Computed values

PtNi₂PdGe₂Si₂ in I4mm by PET-OMat-S (machine-learned potential) => average volume per atom 14.0 A^3/atom